{"formula": "Pt₆Cu₅Al", "sg": "Cmmm", "case": "(010)-oriented surface, 17.6 Å thin film", "xc": "HSE06", "remark": "doubtful: it includes the strain energy of another functional's geometry", "surface energy [J/m2]": 1.79}
{"formula": "TeSe₂", "sg": "C2/m", "case": "isolated sheet, 3-layer slab", "xc": "LDA", "remark": "doubtful", "hole mass (harmonic mean over directions) [m_e]": 0.340}
{"formula": "Ti₂Cu₃Si", "sg": "P6₃/mmc", "xc": "PBEsol", "bulk modulus [GPa]": 164}
{"formula": "Nb₂MoCu", "sg": "P4/mmm", "case": "substitutional Hf on the Mo site (HfMo), sublattice concentration 1/8", "xc": "HSE06", "density of states within about 0.4 eV of the Fermi level [states/eV per atom]": 0.644}
{"formula": "LuAlO₃", "sg": "Imma", "case": "substitutional Ge on the Al site (GeAl), sublattice concentration 1/8", "xc": "r²SCAN", "lattice constant a [Å]": 5.206, "lattice constant b [Å]": 7.342, "lattice constant c [Å]": 5.223, "mean distance from the doped site to its 6 nearest neighbours [Å]": 1.881, "change in volume per atom [%]": 0.628}
{"formula": "SrLaAu₃", "sg": "Cmcm", "xc": "r²SCAN", "volume [Å³/atom]": 26.9}
{"formula": "PdAl2", "sg": "Pnma", "case": "Ag substituting for Pd, 1 in 8", "xc": "LDA", "density of states within about 0.4 eV of the Fermi level [states/eV per atom]": 0.251}
{"formula": "TiV2C2", "sg": "Immm", "xc": "MACE-MPA-0 (machine-learned potential)", "lowest optical phonon at the zone centre (negative if imaginary) [cm⁻¹]": 162.7}
{"formula": "Zr2FeSi2", "sg": "C2/m", "case": "(010) surface, 7.7 Å film", "xc": "r²SCAN", "work function [eV]": 4.08}
{"formula": "L12 FePd3", "sg": "Pm-3m", "case": "Zn substituting for Pd, 1 in 24", "xc": "r²SCAN", "substitution energy [eV]": -0.58}
{"formula": "Cu3AgCd2Ge2S2Te6", "sg": "P1", "xc": "HSE06", "volume [Å³/atom]": 27.2}
{"formula": "D88 Ti₅Si₃", "case": "substitutional Cu on the Ti site (CuTi) (15-fold site), sublattice concentration 1/20", "xc": "HSE06", "density of states within about 0.4 eV of the Fermi level [states/eV per atom]": 0.411}
{"formula": "VPd₁₁", "sg": "Cmmm", "case": "(010)-oriented surface, 17.4 Å thin film", "xc": "HSE06", "work function [eV]": 4.96}
{"formula": "CrAl₃", "sg": "P6₃/mmc", "case": "(0001)-oriented surface, 4.5 Å thin film", "xc": "PBEsol+SOC", "surface energy [J/m2]": 1.26}
{"formula": "ScPt₂Zn₂Ga₂", "sg": "R3̄m", "case": "neutral antisite Zn on the Sc sublattice (ZnSc), 28-atom simulation cell", "xc": "r²SCAN", "density of states within about 0.4 eV of the Fermi level [states/eV per atom]": 0.362}
{"formula": "Au6CuIn2", "sg": "P42/mnm", "xc": "AM05", "remark": "doubtful: it includes the strain energy of another functional's geometry", "energy of formation [eV/atom]": -0.11}
{"formula": "WMoSiGe₃", "sg": "Cm", "case": "(010)-oriented surface, 6.5 Å thin film", "xc": "HSE06", "remark": "doubtful: it includes the strain energy of another functional's geometry", "surface energy [J/m2]": 2.49}
{"formula": "FeNi₃P₂", "sg": "C2/c", "xc": "BEEF-vdW", "density of states within about 0.4 eV of the Fermi level [states/eV per atom]": 0.474}
{"formula": "ScMo₅", "sg": "C2/m", "xc": "MACE-MPA-0 (machine-learned potential)", "shear modulus (Hill average) [GPa]": 90.85, "Young's modulus (Hill average) [GPa]": 243.5, "Poisson's ratio (Hill average)": 0.340, "longitudinal speed of sound in a polycrystal [km/s]": 6.502, "transverse speed of sound in a polycrystal [km/s]": 3.201, "elastic Debye temperature [K]": 421.4}
{"formula": "Sn5C3Ge2", "sg": "P3m1", "case": "neutral Ge vacancy (site 1 of 2), 30-atom cell", "xc": "LAK", "density of states within about 0.4 eV of the Fermi level [states/eV per atom]": 0.142}
{"formula": "ScHfZr₆", "sg": "Amm2", "case": "neutral antisite Hf on the Sc sublattice (HfSc), 32-atom supercell, elemental reference states", "xc": "r²SCAN+SOC", "remark": "doubtful: it includes the strain energy of another functional's geometry", "defect formation energy [eV]": 0.11}
{"formula": "Pd5Au2Ag", "sg": "Pbam", "case": "Cu substituting for Ag, 1 in 4", "xc": "PET-OMat-S (machine-learned potential)", "substitution energy [eV]": -0.03}
{"formula": "Co₅Cu₂", "sg": "Immm", "case": "(100)-oriented surface, 3.7 Å thin film", "xc": "r²SCAN", "mean distance to the nearest neighbour [Å]": 2.346, "distance between the film's outermost nuclei [Å]": 2.471, "shortest distance between two atoms [Å]": 2.216}
{"formula": "Mg₅TiIr₆", "case": "film with its surfaces parallel to the (001) planes, thickness ≈ 13 Å, indexed as {110} in the underlying cubic cell, In substituted for the outermost Mg", "xc": "SOGGA", "computed band gap [eV]": 0.00}
{"formula": "NiPtAgCuAl₄", "sg": "Pmm2", "xc": "vdW-DF3-opt2", "computed band gap [eV]": 0.00}
{"formula": "AgBi₂O₃F", "sg": "P2₁/m", "case": "(010)-oriented surface, 8.9 Å thin film", "xc": "r²SCAN", "ionization energy [eV]": 5.06}
{"formula": "PdAl4Si", "sg": "I41/amd", "case": "(110) surface, 6.3 Å film", "xc": "r²SCAN", "mean distance to the nearest neighbour [Å]": 2.512, "distance between the film's outermost nuclei [Å]": 4.351, "shortest distance between two atoms [Å]": 2.481}
{"formula": "TlNiO₃", "sg": "Pnma", "case": "(100)-oriented surface, 5.3 Å thin film", "xc": "PBEsol+DMFT", "computed band gap [eV]": 0.00}
{"formula": "MnPdO4", "sg": "P-1", "xc": "PBEsol+DMFT", "largest lasting moment of a d shell in the paramagnet [μB]": 2.902, "largest instantaneous moment of a d shell [μB]": 3.111}
{"formula": "Pt₂Ag₃", "sg": "I4/mmm", "case": "(101)-oriented surface, 8.3 Å thin film", "xc": "HISS", "density of states within about 0.2 eV of the Fermi level [states/eV per atom]": 0.262}
{"formula": "HgZn₄S₂Te₃", "sg": "Cm", "case": "neutral antisite Hg on the Zn sublattice (HgZn) (site 2 of 4), 30-atom supercell, elemental reference states", "xc": "HSE06", "defect formation energy [eV]": 1.01}
{"formula": "Cu₃PSe₄", "sg": "P4̄3m", "case": "substitutional I on the Se site (ISe), sublattice concentration 1/16", "xc": "OFR2", "density of states within about 0.4 eV of the Fermi level [states/eV per atom]": 0.406}